rhombohedral Na2CaCoCl6 [R3]; r²SCAN+U; hole effective mass mh* in the (001) plane: 6.4 m₀; mh* along c: 5.6 m₀
(PCl4)(Cl3) [P-421m]; r²SCAN+rVV10; formation enthalpy: -0.7 eV atom⁻¹